Computed values

A freestanding nanowire (growth direction [100], diameter 1.6 nm) of TiN (Fm-3m) (90 atoms per repeat, as Ti45N45, 300 K, current along the wire) was studied in PBEsol on rescaled r²SCAN geometries (remark: not checked against measurements), where its G$_{ball}$ (ΔE$_F$ = -0.2 eV) equals 21.4 G₀, its G$_{ball}$ (ΔE$_F$ = -0.1 eV) equals 24.6 G₀, its G$_{ball}$ (ΔE$_F$ = +0.1 eV) equals 27.5 G₀ and its G$_{ball}$ (ΔE$_F$ = +0.2 eV) equals 26.8 G₀.
A freestanding nanowire (growth direction [2-1-10], diameter 0.45 nm) of Re (P6$_3$/mmc) (3 atoms per repeat, 300 K, current along the wire) was studied in PBEsol + non-self-consistent spin-orbit coupling on rescaled r²SCAN geometries (remark: not checked against measurements; functionals differ widely on its moments), where its ballistic Landauer conductance equals 3.98 G₀, its Sharvin conductance per unit area equals 1.94 ×10¹⁵ S/m², its (G$_{bal}$/A)/(G$_{bal}$/A)_bulk equals 2.00 and its fraction of bulk conductivity at the same constant scattering time equals 1.57.
A freestanding nanowire (growth direction [100], diameter 0.94 nm) of OsSi (Pm-3m) (16 atoms per repeat, as Os8Si8, 300 K, current along the wire) was studied in RPBE on rescaled r²SCAN geometries (remark: not checked against measurements; functionals differ widely on its moments; its moments gain little, and may vanish with more k-points), where its ballistic Landauer conductance equals 8.95 G₀, its Sharvin conductance per unit area equals 0.982 ×10¹⁵ S/m², its (G$_{bal}$/A)/(G$_{bal}$/A)_bulk equals 2.15 and its fraction of bulk conductivity at the same constant scattering time equals 0.798.
A freestanding nanowire (growth direction [100], diameter 0.59 nm) of AuAl$_2$ (Fm-3m) (9 atoms per repeat, as Al6Au3, 300 K, current along the wire) was studied in RPBE on rescaled r²SCAN geometries (remark: not checked against measurements; partly reconstructed from the ideal cut; run without spin, though it may be magnetic), where its ballistic Landauer conductance equals 2.88 G₀, its Sharvin conductance per unit area equals 0.800 ×10¹⁵ S/m², its (G$_{bal}$/A)/(G$_{bal}$/A)_bulk equals 1.10 and its fraction of bulk conductivity at the same constant scattering time equals 0.525.
Within PBEsol on rescaled r²SCAN geometries, a free-standing 0.74 nm diameter [10-10] nanowire of Ni2Al3 (P-3m1) (22 atoms per repeat, as Al14Ni8, 300 K, current along the wire) (remark: not checked against measurements; partly reconstructed from the ideal cut; a lower structure may have been missed; gapped, so only thermal carriers conduct and the value is very unsure) is found to have a ballistic Landauer conductance of 0.718 G₀, a Sharvin conductance per unit area of 0.130 ×10¹⁵ S/m², a (G$_{bal}$/A)/(G$_{bal}$/A)_bulk of 0.215 and a fraction of bulk conductivity at the same constant scattering time of 0.0625.